Computed values

formula & space group & functional & remark & relative energy vs. the C2/m ordering with 25% heteroatomic pairs [meV atom⁻¹] \\
\hline
HfZrO$_4$ & I$\bar{4}$m2 & TPSS & doubtful: it includes the strain energy of another functional's geometry & -1.064 \\